Calculations on La2I3Cl3 (space group P-6) (start: HSE06) with G0W0@HSE06 (with r²SCAN's spin-orbit coupling added) yield a minimum direct G0W0 band gap with spin-orbit coupling (HSE06 starting point) of 4.67 eV and an E_g^dir − E_g (HSE06+G0W0, with SOC) of 0.00 eV.

With G0W0@HSE06 (with r²SCAN's spin-orbit coupling added), we obtain for ordered LaSe1.75S0.25 (space group P1) (start: HSE06) a minimum direct G0W0 band gap with spin-orbit coupling (HSE06 starting point) of 1.69 eV and an E_g^dir − E_g (HSE06+G0W0, with SOC) of 0.76 eV.

With G0W0@HSE06 (with r²SCAN's spin-orbit coupling added), we obtain for alpha-SnS (space group Pnma) (start: HSE06) a minimum direct G0W0 band gap with spin-orbit coupling (HSE06 starting point) of 1.73 eV and an E_g^dir − E_g (HSE06+G0W0, with SOC) of 0.32 eV.

Calculations on AgMg2AlSe4 (space group I-42m) (start: HSE06) with G0W0@HSE06 (with r²SCAN's spin-orbit coupling added) yield a minimum direct G0W0 band gap with spin-orbit coupling (HSE06 starting point) of 3.67 eV and an E_g^dir − E_g (HSE06+G0W0, with SOC) of 0.02 eV.

Calculations on pyrite-type ZnSe2 (space group Pa-3) (start: HSE06) with G0W0@HSE06 (with r²SCAN's spin-orbit coupling added) yield a minimum direct G0W0 band gap with spin-orbit coupling (HSE06 starting point) of 2.25 eV and an E_g^dir − E_g (HSE06+G0W0, with SOC) of 0.33 eV.

With G0W0@HSE06 (with r²SCAN's spin-orbit coupling added), we obtain for ZnInGaO4 (space group R3m) (start: HSE06) a minimum direct G0W0 band gap with spin-orbit coupling (HSE06 starting point) of 3.91 eV and an E_g^dir − E_g (HSE06+G0W0, with SOC) of 0.00 eV.